Hf5In3 (P4/mmm), (110) surface, 10.9 Å film by r2SCAN => work function 3.98 eV